| compound | system | method | remark | result |
|---|---|---|---|---|
| gaseous Cr(CO)5(NH3) | name: amminepentacarbonylchromium | PBE0-D3(BJ)//ωB97X-D3(BJ) | not checked against measurements; the double hybrid and the other functionals disagree | vertical IP 7.55 eV; adiabatic IE 7.27 eV |
| gaseous Co(CF3)(CO)3 | name: tricarbonyl(trifluoromethyl)cobalt | ωB97M-V//ωB97X-D3(BJ) | not checked against measurements; the double hybrid and the other functionals disagree; a ground state's spin is unsure | vertical IP 8.21 eV; EA (adiabatic) 2.16 eV |
| gaseous SbCl2(NEt2) | name: dichloro(diethylamido)antimony | ωB97M-V//ωB97X-D3(BJ) | not checked against measurements | vertical IP 8.52 eV; EA (adiabatic) 1.50 eV; anion vertical detachment energy 3.10 eV |
| gaseous S(NHMe)(NEtMe) | name: (ethylmethylamido)(methylamido)sulfur | CCSD(T)//ωB97X-D3(BJ) | not checked against measurements | vertical IP 8.43 eV; adiabatic IE 7.30 eV |
| gaseous NbCl5(C2H4) | name: pentachloro(ethylene)niobium | r2SCAN-D4//ωB97X-D3(BJ) | not checked against measurements | vertical IP 9.96 eV; adiabatic ionisation potential (AIP) for forming the rearranged cation 8.95 eV; vertical electron affinity (VEA) 2.50 eV; EA (adiabatic) 3.02 eV; anion vertical detachment energy 3.17 eV |
| gaseous FeCpMe(CO)2 | name: dicarbonyl(cyclopentadienyl)(methyl)iron | PBE0-D3(BJ)//ωB97X-D3(BJ) | not checked against measurements | vertical IP 7.52 eV; adiabatic IE 7.28 eV; anion vertical detachment energy 0.93 eV |
| gaseous Zr(NMe2)3(O2CH) | name: tris(dimethylamido)(formato)zirconium | B2GP-PLYP-D3(BJ)//ωB97X-D3(BJ) | not checked against measurements | vertical IP 7.74 eV; adiabatic IE 6.85 eV |
| gaseous TiCl4(thf) | name: tetrachloro(tetrahydrofuran)titanium | ωB97M-V//ωB97X-D3(BJ) | not checked against measurements | vertical IP 10.63 eV; adiabatic IE 9.49 eV; vertical electron affinity (VEA) 2.28 eV |